Computed values

| crystal | space group | case | theory | net spin moment [μ_B/atom] |
|---|---|---|---|---|
| Fe4Ni | - | (10-11) film, about 8 Å thick ({733} on the underlying cubic axes), with Mn for the outermost Fe | GAM | 2.50 |
| KGdTe2 | R-3m | (11-20) surface, 8.9 Å film | HSE | 1.75 |